Relaxed structures from a DFT study of Ga on P's site at the P core of the 30° Shockley partial in BP (F-43m)

They can include metastable forms and reference structures, such as a clean host or a free molecule. Learned potentials proposed many of the starting structures, and made any amorphous part.

The defect in the dipole's cell (B288GaP287, charge -1, net moment 1 μB), relaxed in r2SCAN:
576
Lattice="17.1489 -15.7539 0.7958 16.2748 15.7539 -0.6512 0 0 12.8304" pbc="T T T"
P 10.007 7.541 -0.249
B 11.879 8.192 -0.156
B 22.993 8.19 -0.197
B 13.819 2.947 -0.052
P 13.773 4.912 -0.104
P 19.335 4.908 -0.084
B 15.626 5.562 -0.083
B 21.172 5.57 -0.126
P 15.608 7.526 -0.095
P 21.154 7.524 -0.135
B 17.461 8.176 -0.09
P 17.467 10.139 -0.068
P 11.894 10.167 -0.136
B 13.769 10.808 -0.076
B 19.316 10.788 -0.085
P 17.543 2.288 -0.015
B 19.377 2.948 -0.04
P 13.815 12.775 -0.012
P 19.349 12.753 -0.032
B 15.688 13.43 0.013
P 10.328 -0.334 0.131
B 12.133 0.316 0.062
B 17.62 0.324 0.064
B 10.346 -2.322 0.24
B 21.468 -2.281 0.212
P 23.419 -5.549 0.361
B 8.579 -5.023 0.374
B 25.289 -4.864 0.449
P 8.552 -3.102 0.374
P 25.292 -2.86 0.407
P 6.717 -5.627 0.47
B 4.916 -2.351 0.58
B 27.209 -2.253 0.729
P 5.003 -0.358 0.726
B 3.192 0.326 0.792
P 32.965 -0.337 0.928
B 31.149 0.335 0.971
P 3.37 2.303 0.958
B 5.271 2.942 1.032
P 27.366 -0.283 1.09
P 5.312 4.915 1.103
B 27.6 3.023 1.229
P 27.62 4.965 1.257
B 7.193 5.55 1.254
B 9.07 8.213 1.322
P 9.177 2.264 1.429
P 25.768 2.395 1.411
P 10.977 4.921 1.42
B 23.934 5.609 1.373
P 23.923 7.549 1.38
B 11.015 2.965 1.484
B 22.141 2.966 1.505
P 16.558 4.904 1.531
P 22.105 4.926 1.465
B 12.833 5.576 1.481
B 18.402 5.556 1.521
P 12.819 7.54 1.464
P 18.382 7.514 1.51
B 14.68 8.187 1.505
B 20.223 8.162 1.481
P 20.22 10.111 1.5
P 14.69 10.152 1.529
B 16.55 10.801 1.546
Ga 7.69 -0.533 1.633
B 20.405 0.332 1.641
P 14.762 2.287 1.578
P 20.317 2.296 1.564
B 16.604 2.942 1.577
P 16.591 12.766 1.605
B 18.447 13.422 1.597
B 16.825 -12.773 1.748
P 13.024 -0.339 1.704
P 18.575 -0.33 1.671
P 24.075 -0.275 1.667
B 14.855 0.323 1.678
B 9.472 0.384 1.695
P 14.968 -13.434 1.754
P 16.869 -10.808 1.806
B 18.731 -10.156 1.825
P 18.746 -8.188 1.848
B 15.035 -7.529 1.842
P 15.018 -5.569 1.83
B 16.864 -4.913 1.82
P 11.275 -2.969 1.838
P 16.82 -2.95 1.773
B 13.105 -2.303 1.783
B 18.664 -2.294 1.771
B 13.186 -10.139 1.853
P 13.189 -8.184 1.87
B 20.609 -7.536 1.888
P 20.601 -5.565 1.871
B 11.315 -4.932 1.881
B 22.462 -4.902 1.929
P 22.43 -2.929 1.863
B 24.282 -2.232 1.922
P 24.355 -8.212 2.028
B 9.498 -7.563 1.967
P 9.487 -5.621 1.972
B 7.61 -2.542 1.986
B 25.762 0.535 1.987
P 26.233 -5.549 2.096
B 5.774 -5.004 2.1
P 5.802 -3.067 2.135
B 28.116 -4.92 2.252
P 28.153 -2.948 2.32
B 30.055 -2.313 2.395
P 2.269 -0.345 2.378
B 0.449 0.33 2.42
B 5.89 0.341 2.365
P 30.243 -0.334 2.56
B 28.465 0.337 2.636
P 6.205 2.254 2.644
P 28.514 2.332 2.777
B 8.137 2.871 2.937
P 8.135 4.87 2.902
B 26.7 5.616 2.882
B 24.84 3.115 2.978
P 24.84 5.015 2.972
B 10.009 5.554 2.99
P 10.006 7.542 2.961
B 23 8.178 3.013
P 11.963 2.28 3.135
P 23.057 2.334 3.113
P 13.769 4.909 3.105
P 19.339 4.907 3.124
B 15.623 5.56 3.126
B 21.178 5.567 3.082
P 15.607 7.525 3.113
P 21.157 7.521 3.073
B 11.877 8.193 3.053
B 17.46 8.175 3.118
P 17.466 10.139 3.14
P 11.891 10.169 3.075
B 13.765 10.809 3.135
B 19.316 10.787 3.122
B 23.09 0.354 3.218
P 17.549 2.288 3.191
B 13.813 2.943 3.16
B 19.384 2.946 3.167
P 13.808 12.776 3.201
P 19.352 12.753 3.173
B 15.68 13.43 3.226
P 17.729 -13.439 3.34
P 10.23 -0.353 3.34
P 15.808 -0.332 3.286
P 21.304 -0.317 3.28
B 12.076 0.313 3.305
B 17.64 0.324 3.268
B 14.074 -12.761 3.385
B 19.604 -12.781 3.365
P 14.102 -10.8 3.437
P 19.654 -10.814 3.429
B 15.952 -10.148 3.42
P 15.961 -8.185 3.441
B 17.814 -7.532 3.446
P 17.8 -5.568 3.434
B 14.088 -4.918 3.433
P 14.045 -2.956 3.387
P 19.611 -2.949 3.4
B 10.337 -2.32 3.44
B 15.881 -2.296 3.365
B 21.457 -2.28 3.422
B 21.528 -10.169 3.489
P 10.427 -8.202 3.546
P 21.546 -8.192 3.508
B 12.265 -7.534 3.485
P 12.249 -5.579 3.473
B 19.654 -4.914 3.455
B 23.417 -7.538 3.599
P 23.42 -5.55 3.567
B 8.559 -4.976 3.602
P 8.529 -3.02 3.578
P 25.304 -2.873 3.608
P 6.715 -5.628 3.678
B 25.294 -4.869 3.654
B 4.925 -2.356 3.778
B 27.234 -2.265 3.919
P 5.027 -0.369 3.914
B 25.798 0.531 3.874
B 3.206 0.318 3.998
P 27.476 -0.297 4.188
P 32.941 -0.337 4.159
B 31.121 0.335 4.205
P 3.373 2.3 4.165
B 5.271 2.952 4.237
P 5.31 4.922 4.309
B 27.615 3.028 4.407
P 25.793 2.389 4.476
P 27.625 4.966 4.456
B 7.192 5.553 4.46
B 9.069 8.215 4.532
P 9.116 2.231 4.638
P 10.957 4.896 4.63
B 23.934 5.607 4.608
P 23.924 7.547 4.605
B 10.99 2.921 4.694
B 22.137 2.967 4.723
P 16.561 4.906 4.737
P 22.104 4.925 4.682
B 12.822 5.558 4.688
B 18.405 5.559 4.727
P 12.812 7.53 4.671
P 18.385 7.518 4.717
B 14.676 8.179 4.712
B 20.229 8.17 4.688
P 14.688 10.146 4.736
P 20.226 10.124 4.708
P 24.18 -0.269 4.763
P 14.767 2.287 4.783
P 20.314 2.296 4.78
B 16.609 2.943 4.783
B 16.549 10.797 4.753
P 16.59 12.763 4.81
B 18.445 13.421 4.802
P 13.047 -0.34 4.896
P 18.566 -0.33 4.895
B 14.871 0.323 4.874
B 20.389 0.331 4.872
P 14.962 -13.434 4.969
B 16.821 -12.772 4.961
P 16.867 -10.807 5.015
B 18.729 -10.154 5.033
B 15.036 -7.529 5.05
P 15.019 -5.569 5.038
B 16.864 -4.914 5.029
P 11.283 -2.974 5.034
P 16.82 -2.951 4.982
B 13.112 -2.305 4.985
B 18.662 -2.295 4.982
B 9.273 0.281 4.961
B 13.189 -10.137 5.057
P 13.191 -8.183 5.077
P 18.746 -8.186 5.055
B 20.61 -7.534 5.096
P 20.604 -5.561 5.078
B 11.319 -4.937 5.083
B 22.467 -4.896 5.135
P 22.441 -2.92 5.067
B 24.306 -2.225 5.113
P 24.354 -8.21 5.236
B 9.501 -7.572 5.168
P 9.493 -5.635 5.164
B 7.62 -2.437 5.25
P 26.229 -5.547 5.307
B 5.79 -4.988 5.307
P 5.792 -3.043 5.352
B 28.11 -4.915 5.465
P 28.143 -2.938 5.538
B 30.039 -2.308 5.611
P 7.607 -0.54 5.641
P 2.27 -0.345 5.577
B 0.461 0.331 5.62
B 5.897 0.311 5.558
P 30.155 -0.324 5.795
B 28.312 0.361 5.874
P 6.187 2.271 5.854
P 28.468 2.337 5.989
B 8.123 2.876 6.15
P 8.128 4.873 6.112
B 26.707 5.602 6.089
B 24.902 2.961 6.177
P 24.873 4.933 6.175
B 10.004 5.549 6.199
P 10.004 7.538 6.168
B 22.994 8.188 6.218
P 11.969 2.277 6.338
P 23.082 2.313 6.314
P 13.77 4.908 6.311
P 19.336 4.909 6.332
B 15.624 5.56 6.332
B 21.173 5.571 6.29
P 15.607 7.524 6.321
P 21.156 7.524 6.28
B 11.876 8.189 6.259
B 17.46 8.175 6.325
P 17.466 10.139 6.348
P 11.892 10.165 6.28
B 13.766 10.806 6.34
B 19.316 10.789 6.33
B 23.226 0.358 6.399
P 17.545 2.288 6.4
B 13.818 2.943 6.364
B 19.379 2.948 6.375
P 13.812 12.773 6.404
P 19.339 12.752 6.383
B 15.684 13.43 6.429
P 17.733 -13.438 6.546
P 10.329 -0.366 6.542
P 15.796 -0.333 6.497
P 21.377 -0.319 6.468
B 12.127 0.313 6.481
B 17.624 0.323 6.479
B 14.052 -12.768 6.596
B 19.605 -12.778 6.571
P 14.094 -10.804 6.646
P 19.654 -10.812 6.636
B 15.947 -10.15 6.629
P 15.96 -8.186 6.649
P 17.802 -5.567 6.641
B 14.086 -4.919 6.642
P 14.043 -2.958 6.596
P 19.617 -2.946 6.606
B 10.364 -2.343 6.647
B 15.878 -2.297 6.573
B 21.469 -2.281 6.627
B 21.527 -10.166 6.698
P 21.546 -8.19 6.717
B 12.264 -7.538 6.693
B 17.814 -7.532 6.655
P 12.247 -5.581 6.682
B 19.657 -4.912 6.662
P 10.424 -8.206 6.754
B 23.417 -7.537 6.807
P 23.418 -5.548 6.776
B 8.579 -5.029 6.79
P 8.575 -3.115 6.78
P 25.292 -2.86 6.823
P 6.718 -5.629 6.883
B 25.289 -4.863 6.864
B 4.903 -2.349 6.99
B 27.209 -2.253 7.145
P 4.954 -0.353 7.13
B 3.168 0.33 7.21
P 32.952 -0.337 7.347
B 31.141 0.336 7.389
P 3.362 2.308 7.377
P 27.366 -0.283 7.506
B 5.265 2.95 7.453
P 5.306 4.921 7.519
B 27.601 3.022 7.645
P 27.621 4.962 7.673
B 7.189 5.552 7.671
B 9.069 8.213 7.738
P 9.144 2.24 7.84
P 25.769 2.394 7.827
P 10.962 4.901 7.836
B 23.935 5.607 7.788
P 23.924 7.547 7.794
B 11.003 2.929 7.9
B 22.142 2.966 7.92
P 16.561 4.906 7.946
P 22.106 4.925 7.881
B 12.825 5.562 7.895
B 18.406 5.56 7.936
P 12.813 7.532 7.879
P 18.387 7.52 7.925
B 14.676 8.181 7.92
B 20.232 8.173 7.896
P 14.688 10.149 7.944
P 20.232 10.128 7.914
P 7.673 -0.544 8.012
P 14.764 2.287 7.992
P 20.318 2.296 7.979
B 16.607 2.943 7.991
B 16.549 10.8 7.962
P 16.589 12.765 8.02
B 18.444 13.424 8.013
P 13.031 -0.341 8.117
P 18.577 -0.33 8.086
P 24.075 -0.275 8.083
B 9.386 0.29 8.114
B 14.86 0.323 8.089
B 20.407 0.332 8.056
P 14.966 -13.433 8.171
B 16.823 -12.771 8.164
P 16.867 -10.807 8.222
B 18.729 -10.154 8.241
P 15.019 -5.57 8.246
B 16.865 -4.914 8.236
P 16.821 -2.951 8.189
B 13.111 -2.306 8.197
B 18.665 -2.294 8.187
B 13.187 -10.139 8.269
P 13.19 -8.184 8.285
P 18.745 -8.187 8.263
B 15.035 -7.53 8.258
B 20.608 -7.535 8.305
P 20.601 -5.564 8.287
B 11.32 -4.939 8.295
B 22.462 -4.901 8.345
P 11.286 -2.979 8.255
P 22.43 -2.928 8.279
B 24.282 -2.232 8.337
P 24.353 -8.211 8.444
B 9.501 -7.569 8.379
P 9.492 -5.629 8.384
B 7.649 -2.442 8.373
B 25.763 0.535 8.403
P 26.232 -5.55 8.512
B 5.799 -4.982 8.511
P 5.809 -3.036 8.544
B 28.115 -4.921 8.668
P 28.153 -2.948 8.736
B 6.024 0.291 8.701
B 30.054 -2.313 8.812
P 2.256 -0.342 8.793
B 0.442 0.331 8.835
P 30.241 -0.334 8.978
P 6.217 2.256 9.047
B 28.463 0.337 9.054
P 28.513 2.332 9.193
P 8.134 4.869 9.317
B 26.7 5.615 9.297
B 8.136 2.868 9.355
B 24.84 3.115 9.393
P 24.841 5.015 9.387
B 10.007 5.55 9.406
P 10.005 7.539 9.375
B 23.001 8.181 9.426
P 23.057 2.334 9.529
P 13.769 4.907 9.519
P 19.34 4.908 9.538
B 15.624 5.561 9.54
B 21.179 5.569 9.496
P 15.608 7.525 9.528
P 21.159 7.524 9.487
B 11.876 8.191 9.468
B 17.462 8.177 9.532
P 11.891 10.168 9.489
B 19.322 10.793 9.536
B 23.09 0.354 9.633
P 11.964 2.276 9.551
P 17.55 2.288 9.606
B 13.814 2.942 9.572
B 19.385 2.947 9.581
P 17.47 10.141 9.554
B 13.765 10.808 9.55
P 13.809 12.776 9.617
P 19.358 12.758 9.585
B 15.681 13.43 9.642
P 15.81 -0.332 9.699
P 21.304 -0.317 9.696
B 12.079 0.313 9.703
B 17.641 0.325 9.681
P 17.726 -13.439 9.757
B 14.073 -12.761 9.802
B 19.6 -12.777 9.783
P 19.651 -10.812 9.846
B 15.951 -10.147 9.836
P 17.8 -5.568 9.85
B 14.088 -4.918 9.849
P 14.046 -2.957 9.806
P 19.611 -2.949 9.816
B 15.882 -2.296 9.78
B 21.457 -2.28 9.838
P 10.249 -0.366 9.767
P 14.102 -10.8 9.853
B 21.526 -10.168 9.907
P 15.961 -8.185 9.858
P 21.546 -8.192 9.925
B 12.265 -7.534 9.901
B 17.814 -7.532 9.863
P 12.25 -5.579 9.892
B 19.653 -4.914 9.871
B 10.35 -2.328 9.858
P 10.427 -8.202 9.961
B 23.417 -7.538 10.015
P 23.42 -5.55 9.983
B 8.561 -4.973 9.996
P 8.541 -3.018 9.992
P 25.304 -2.873 10.024
P 6.72 -5.624 10.092
B 25.294 -4.869 10.069
B 4.935 -2.347 10.194
B 27.233 -2.265 10.335
P 5.064 -0.366 10.309
B 25.798 0.531 10.291
B 3.237 0.32 10.38
P 27.475 -0.297 10.605
P 32.943 -0.337 10.575
B 31.123 0.335 10.623
P 3.378 2.299 10.576
B 5.278 2.935 10.652
P 5.313 4.912 10.722
B 27.615 3.029 10.823
P 25.793 2.39 10.892
P 27.625 4.968 10.872
B 7.194 5.549 10.877
B 9.069 8.215 10.946
P 10.96 4.898 11.045
B 23.934 5.609 11.022
P 23.924 7.55 11.019
P 9.128 2.23 11.053
B 10.995 2.925 11.109
B 22.137 2.968 11.138
P 22.104 4.926 11.097
B 12.824 5.561 11.103
B 18.406 5.56 11.141
P 12.814 7.531 11.086
P 18.386 7.52 11.131
B 14.678 8.181 11.127
B 20.23 8.172 11.103
P 20.23 10.126 11.123
P 24.18 -0.269 11.179
P 14.767 2.288 11.197
P 20.313 2.296 11.195
B 16.608 2.944 11.196
P 16.562 4.906 11.152
P 14.691 10.148 11.15
B 16.552 10.799 11.167
P 16.596 12.765 11.224
B 18.455 13.422 11.215
P 13.047 -0.337 11.308
P 18.565 -0.33 11.31
B 14.87 0.324 11.283
B 20.388 0.331 11.287
P 14.962 -13.434 11.385
B 16.82 -12.772 11.377
P 16.867 -10.807 11.432
B 18.729 -10.154 11.45
B 16.863 -4.913 11.445
P 16.819 -2.951 11.398
B 13.11 -2.302 11.401
B 18.661 -2.294 11.397
B 9.3 0.284 11.356
B 13.189 -10.136 11.473
P 13.191 -8.182 11.493
P 18.746 -8.186 11.472
B 15.035 -7.528 11.466
B 20.61 -7.534 11.513
P 15.018 -5.568 11.455
P 20.604 -5.561 11.494
B 11.318 -4.933 11.5
P 11.279 -2.97 11.464
P 22.44 -2.92 11.482
B 24.305 -2.225 11.528
B 9.499 -7.565 11.578
P 9.491 -5.624 11.576
B 22.467 -4.896 11.551
B 7.631 -2.438 11.643
P 24.354 -8.212 11.651
P 26.229 -5.547 11.721
B 5.794 -4.983 11.722
P 5.805 -3.039 11.765
B 28.11 -4.915 11.88
P 28.144 -2.938 11.953
B 30.039 -2.308 12.026
P 7.653 -0.544 11.991
P 2.302 -0.347 11.981
B 0.481 0.329 12.03
B 5.936 0.301 11.955
P 30.157 -0.324 12.211
B 28.313 0.361 12.29
P 6.206 2.257 12.268
P 28.469 2.338 12.405
P 8.135 4.87 12.527
B 26.705 5.606 12.503
B 8.139 2.874 12.57
B 24.901 2.962 12.593
P 24.873 4.935 12.59
B 10.009 5.555 12.613
P 23.082 2.314 12.73
B 23.225 0.358 12.814
P 11.973 2.282 12.756
P 15.791 -0.332 12.912
P 21.376 -0.318 12.883
P 17.738 -13.44 12.959
B 14.052 -12.768 13.012
B 19.609 -12.782 12.985
B 15.947 -10.15 13.044
P 14.04 -2.955 13.014
P 19.616 -2.945 13.022
B 15.876 -2.296 12.989
P 14.094 -10.804 13.061
P 19.656 -10.815 13.05
B 21.531 -10.173 13.111
P 15.96 -8.186 13.065
P 21.547 -8.194 13.131
B 12.262 -7.535 13.108
B 17.814 -7.532 13.07
P 12.244 -5.578 13.099
P 17.802 -5.567 13.057
B 14.083 -4.917 13.057
B 19.656 -4.912 13.077
P 10.421 -8.199 13.169
B 23.418 -7.539 13.222
